Within r²SCAN, polar orthorhombic (Pca21) HfO2 with Ce on 3.12% of the cation sites (stress-free, one quasi-random Hf31CeO64 cell) (remark: not checked against measurements) is found to have a mean electronic dielectric constant of 4.78.
the reactant-side complex on the gas-phase pathway from HfCl4 + Si(OCH3)(OSiH3)3 to Hf(OSi(OSiH3)3)Cl3 + CH3Cl (singlet; second reactant: a molecular model of a methoxy group; surface modeled: silica) was studied in r²SCAN-D4//ωB97X-D3(BJ) (remark: not checked against measurements), where its 298 K enthalpy referenced to the isolated reactants equals -82.9 kJ/mol.
Interstitial H at the coherent twin boundary on (111) in InAs [F-43m] (a rotation twin, charge +1) was studied in PBEsol on r²SCAN geometries (remark: not checked against measurements), where its minimum segregation energy over sites in the planar fault, for the side of the polar fault on which the defect has the lower energy, negative if bound to the fault equals -0.032 eV.
Within ωB97M-V//PBE0-D3(BJ), the gas-phase reaction ZnH(NEtMe) → ZnH2 + MeN=CHMe (remark: not checked against measurements) is found to have a ΔH_298K for the reaction of 88.8 kJ/mol, a Gibbs free energy of reaction at 298 K and 1 bar of 47 kJ/mol, a Gibbs free energy of reaction at 500 K and 1 bar of 18 kJ/mol and a Gibbs free energy of reaction at 700 K and 1 bar of -11 kJ/mol.
the EI fragmentation InCl2(AsH3) + e⁻ → [AsH3]⁺ + InCl2 + 2e⁻ (gas phase) was studied in B2GP-PLYP-D3(BJ)//ωB97X-D3(BJ) (remark: not checked against measurements), where its thermodynamic threshold energy at 0 K equals 10.07 eV.
The ledge along [1-10] on the (110)-oriented surface of Si2W (C11b structure, unreconstructed, one layer high, from the vicinal (3 3 -2) surface with terraces 11.7 Å wide, second lowest-energy edge termination in PBEsol at midway chemical potentials, whose least coordinated atom is Si with 5 neighbours, stoichiometric) was studied in GGA-PBEsol (remark: such dipoles came out smaller than the few measured ones), where its electric dipole moment of one repeat length of step (positive for work function change ΔΦ < 0) equals -0.226 D.
an isolated system of one neutral lithium atom and one neutral tantalum atom (lowest electronic state found, head-on collision, vs. center-of-mass energy) was studied in scalar-relativistic LDA (remark: not checked against measurements; lacks spin-orbit coupling, which matters here), where its r_min(E = 1 eV) equals 1.704 angstrom, its r_min(E = 3 eV) equals 1.475 angstrom, its r_min(E = 10 eV) equals 1.212 angstrom, its r_min(E = 30 eV) equals 0.985 angstrom and its r_min(E = 100 eV) equals 0.735 angstrom.
the gas-phase protolysis WF6 + HCOOH → W(HCOO)F5 + HF was studied in ωB97X-D3(BJ), where its W–F interatomic distance for the bond that reacts in the first reactant equals 1.84 angstrom, its W–F Mayer bond order in the first reactant (reacting bond) equals 1.09, its Hirshfeld partial charge on the W atom of the first reactant equals 0.99 e, its R_H–O (reacting bond in reactant 2) equals 0.97 angstrom and its BO_Mayer(H–O) of the reacting bond in reactant 2 equals 0.95.
Within r²SCAN+rVV10, the reaction Sn(CH3COO)4* + 4 H* (on O) → Sn vacancy holding 4 H + Sn(CH3COO)4(g) at a top Sn atom (originally bonded to 5 O) on bare r-SnO2(110) (r = rutile) (1.29 nm² slab cell) (remark: not checked against measurements; a state may be metastable; crowded by its periodic images; sensitive to the slab's thickness) is found to have a desorption energy of the volatile etch product of 3.52 eV.
the gas-phase dissociative ionization e⁻ + ZnHEt → ZnH + C2H5⁺ + 2 e⁻ was studied in CCSD(T)//ωB97X-D3(BJ) (remark: not checked against measurements), where its thermodynamic threshold energy at 0 K equals 11.10 eV.
CHNH(ads) → CNH(ads) + H(ads) on Si-terminated Mo3Si(110) was studied in r²SCAN+rVV10//rev-vdW-DF2 (remark: not checked against measurements), where its reaction energy E_rxn, non-interacting separate adsorbates equals 0.77 eV.
wurtzite-structure GaN containing 8.33 at.% zinc and 8.33 at.% titanium relative to total cations ((0001) growth plane, +2% biaxial strain, one quasi-random Ga40Zn4Ti4N48 simulation cell, free of domain walls) was studied in GGA-PBEsol (remark: not checked against measurements), where its 33 component of the piezoelectric stress tensor e equals 1.21 C m⁻², its 31 component of the piezoelectric stress tensor e equals -0.21 C m⁻², its 15 component of the piezoelectric stress tensor e equals -0.14 C m⁻² and its effective e31 of a clamped film equals -0.59 C m⁻².
gaseous RhCp(thf)⁻ (quartet, in loosely held pieces, anion of: (cyclopentadienyl)(tetrahydrofuran)rhodium) was studied in r²SCAN-D4//ωB97X-D3(BJ) (remark: a ground state's spin is unsure), where its E_elec(S = 1/2) − E_elec(S = 3/2) equals 0.10 eV.
W-doped stepped Ru(10-15) (one dopant atom on the Ru site 0.8 Å below the surface) was studied in BEEF-vdW on rescaled rev-vdW-DF2 geometries (remark: the same calculation in rev-vdW-DF2 missed its lab check on pure metals), where its W_Ru defect formation energy with chemical potentials from solid W and solid Ru equals -0.20 eV and its ΔE_seg (this site minus the equivalent site at 3.9 Å depth) equals 0.14 eV.
Within harmonic transition-state theory on r²SCAN+rVV10//rev-vdW-DF2, the Al(CH3)3F + TaF4 → Al(CH3)2F + Ta(CH3)F4 reaction with all species adsorbed on Al-terminated Al3Ta(110) (remark: the same calculation in rev-vdW-DF2 missed its lab check on barriers; the saddle is only one stage's, and another may be higher; DFT didn't follow the whole path) is found to have a log10(kf/s⁻¹) at 200 °C, per site at unit coverages of 7.7, a log10(kf/s⁻¹) at 300 °C, per site at unit coverages of 8.4, a log10(kf/s⁻¹) at 400 °C, per site at unit coverages of 8.9 and a 300 °C reverse rate constant per site at unit coverages, log10(k/s⁻¹) of 5.1.
Within GGA-PBEsol, the band of the antisymmetric C-H stretch of CH3 bonded to N (the higher in wavenumber of 2 such; 2 modes per cell) at the reacting site after the step O-H* + SiMe2(NMe2)2 → O-SiMe2(NMe2)* + HNMe2 on hydroxylated α-Al2O3(0001), with 15.3 bridging OH per nm² (1.4 nm² cell) (remark: not checked against measurements; the product may have lower forms) is found to have an infrared intensity I⊥ (per cell, field perpendicular to the surface plane) of 0.3 km/mol.
CsCl-type LuPd [Pm-3m] (r2SCAN structure) was studied in r²SCAN + Boltzmann transport with a constant mean free path (remark: this method missed its lab check), where its ordinary Hall effect (OHE) coefficient at 295 K (weak field, negative for electrons) equals -0.739 ×10⁻¹⁰ m³/C.
one additional La atom in an amorphous SiO2 network carrying one OH group per six Si atoms (energetically preferred site of each cell, arithmetic mean over cells) was studied in DD-PBE0 on r²SCAN geometries (remark: not checked against measurements; the glass is a bond-switching model; this method may prefer other sites), where its (+1/0) defect level above the top of the valence band equals 9.04 eV.
The reaction C6H6N* + H2 → aniline + H* at a full inhibitor layer of aniline (bound by aniline → C6H6N* + ½ H2; 2.0 per nm²) on bare (110) face of tungsten (in-plane cell area 1.48 nm²) was studied in optB88-vdW//r²SCAN+rVV10 (remark: r2SCAN+rVV10 missed its lab check on layers' densities and losses; a barrierless path may exist; includes a rearrangement of the surface; the adsorbed molecule has a nearly broken bond; the saddle covers only part of the step), where its ΔE‡ (from the adsorbed state) equals 0.24 eV.
Within r²SCAN-D4//ωB97X-D3(BJ), gaseous AsI (name: arsenic monoiodide) (remark: not checked against measurements) is found to have an ionisation energy (vertical) of 8.51 eV, an adiabatic ionization energy of 8.49 eV and an adiabatic electron affinity EA_ad of 1.43 eV.
Y-doped wurtzite AlN with Y on 16.7% of cation sites ((0001) film, +1% biaxial strain, Al40Y8N48 SQS cell, homogeneous polarization switching via the h-BN-like structure) was studied in r²SCAN (remark: not checked against measurements), where its switching barrier Eb equals 340.8 meV per formula unit and its reaction energy of polarization switching, E_final − E_initial, without dopant rearrangement equals 4.0 meV per formula unit.
dissociative ionization of gaseous CFBrI2 into CFBrI + I⁺ + 2 e⁻ by electron impact was studied in r²SCAN-D4//ωB97X-D3(BJ), where its thermodynamic threshold energy at 0 K equals 12.04 eV.
Within r²SCAN-D4//ωB97X-D3(BJ), the gas-phase reaction Si(CH3)2(N(CH3)2)2 + Si(O)(OSiH3)3 → Si(CH3)2(N(CH3)2)(N(CH2)(CH3)) + Si(OH)(OSiH3)3 (second reactant: a molecular model of a non-bridging oxygen, which is an Si-O radical; surface modeled: silica) (remark: not checked against measurements) is found to have a 298 K reaction enthalpy of -129.4 kJ/mol.
Within r²SCAN+rVV10, the etch step *HfBr2 + HBr(g) → *HfBr2-Br + H (on 1 O) (HBr splitting its H-Br bond; once the site has reacted with 2 HBr) on clean m-HfO2(001) (1.06 nm² slab cell) (remark: not checked against measurements; the surface is metastable, as it has a lower form) is found to have a ΔE‡ relative to the adsorbed state of 0.02 eV, a ΔETS (relative to the separated reactants) of -0.31 eV and an effective barrier, defined as the largest rise from any state to a later state of 0.02 eV.
TiH(NH2)F* dissociation to TiH(NH2)* + F* on the TiN(100) surface exposing both N and Ti was studied in harmonic transition-state theory on optB88-vdW//rev-vdW-DF2 (remark: the same calculation in rev-vdW-DF2 missed its lab check on barriers), where its log10 k_fwd (s⁻¹) at 200 °C equals -4.1, its log10 k_fwd (s⁻¹) at 300 °C equals -1.2, its log10 k_fwd (s⁻¹) at 400 °C equals 0.8 and its 300 °C reverse rate constant per site at unit coverages, log10(k/s⁻¹) equals 7.1.
Within HSE06 ΔSCF on r²SCAN+rVV10 geometries, a surface O atom (bonded to H and 2 Ga; 0.1 Å below the adsorbate-free surface's top heavy atom) beside reacted acetic acid (split into C2H3O2 (on Ga) and H (on O)) on clean β-Ga2O3(010) slab (adsorbed at a surface density of 0.73 × 10¹⁴ per cm²) (remark: its lab check passed, but had no case like this; the surface is metastable, as it has a lower form; other products may be lower) is found to have an O 1s core ionization energy (relative to the vacuum level of the surface with no adsorbate, calibrated using one experimental peak) of 538.58 eV and a ΔBE(O 1s) vs. the substrate peak of 2.29 eV.
A Zn atom (neighbours O at 1.91, 1.98 and 2.11 Å; nearest metal Ga at 3.05 Å; 2.01 Å from the defect) at an O vacancy (charge +1; the missing O was bonded to 1 Ga and 2 Zn; nearest metals Ga at 1.7 Å, Zn at 2.0 Å, Zn at 2.3 Å, Ga at 3.2 Å and Ga at 3.5 Å) in amorphous GaZnO_x (Ga/Zn = 1/2) was studied in HSE06 on r²SCAN geometries (remark: a learned potential made the glass; this form is never the stable one in HSE06), where its s-orbital spin population in the atom's PAW sphere equals 0.029 electrons, its spin-up minus spin-down p occupancy of the atom's PAW sphere equals 0.028 electrons and its d-projected spin population within the atomic PAW sphere equals 0.008 electrons.
the gas-phase dipolar dissociation e⁻ + Si2H4 → SiH2⁺ + SiH2⁻ + e⁻ (parent molecule: disilene) was studied in ωB97M-V//ωB97X-D3(BJ) (remark: not checked against measurements), where its thermodynamic threshold energy at 0 K equals 10.40 eV.
The band of the antisymmetric Si-N stretch of NH bonded to two Si (mixed with the bend of NH bonded to two Si; motion of the slab's own bonds; 9 modes per cell) on β-Si3N4(0001) with 6.0 Cl and 6.0 NH per nm² (1.5 nm² cell) was studied in r²SCAN+rVV10 (remark: such values missed their lab check in r2SCAN+rVV10), where its intensity-weighted mean harmonic frequency equals 967 1/cm.
Within r²SCAN, an O atom (bonded to 2 Ga and 1 Zn; to 3 Ga and 1 Zn without the defect; 3.18 Å from the defect) at an O vacancy (charge +2; the missing O was bonded to 1 In and 2 Ga; nearest metals Ga at 2.2 Å, In at 2.5 Å, Ga at 2.7 Å, Ga at 3.2 Å and In at 3.7 Å) in amorphous InGaZnO4 (cooled at 3 K/ps) (remark: such values missed their lab check; a learned potential made the glass; includes a lasting rearrangement of the glass) is found to have a ¹⁷O C_Q of -4.76 MHz and a quadrupolar asymmetry parameter ηQ of 0.54.
Within TASK, an O vacancy with added N near the interface of amorphous HfO2 on amorphous InGa3Zn2O8 (0.1 Å into the amorphous HfO2 from interface 2) (remark: one site in one model; a metastable level in HSE06; the glass itself may hold the carrier; includes a wider rearrangement of the stack; the same calculation in HSE06 missed its lab check) is found to have a thermodynamic transition level ε(+1/0) relative to the valence band maximum of amorphous InGa3Zn2O8 of 1.76 eV.
Within r²SCAN, Fe(Al) in ordered Sc0.125Al0.875N [Cm] (ordered alloy, Wyckoff position 2a, coordinated by 4 N at an average distance of 1.91 Å) is found to have a r_min(Fe–N), charge state q = 0 of 1.94 angstrom, a distance of the Fe atom from the lattice site, charge 0 of 0.02 angstrom, a r_min(Fe–N), charge state q = -1 of 2.01 angstrom, a distance of the Fe atom from the lattice site, charge -1 of 0.05 angstrom, a r_min(Fe–N), charge state q = -2 of 2.00 angstrom and a distance of the Fe atom from the lattice site, charge -2 of 0.33 angstrom.